DFT (r2SCAN) predicts that In-deficient site (V_In) with 3 H added, close to the a-HfO2/a-In2O3 interface (3.0 Å into the amorphous In2O3 from interface 1) (remark: one site in one model; includes a wider rearrangement of the stack; a broken-symmetry spin state; not checked against measurements) has an E_b relative to 3 free H atoms (positive if bound), at fixed charge q = +2 of 13.47 eV.